1. Ru(0001) with 4.0×10¹⁴ cm⁻² Cl adsorbed on the terrace, etch step *RuO2Cl + *Cl → RuO2Cl2(g) (the Ru is an adatom, and takes Cl from the terrace), 1.01 nm² cell: r²SCAN+rVV10 (remark: not checked against measurements; a structure isn't fully relaxed) reaction energy (to the adsorbed product in its lowest form found) 0.10 eV, desorption energy of the gaseous product (from its lowest adsorbed form found) 6.01 eV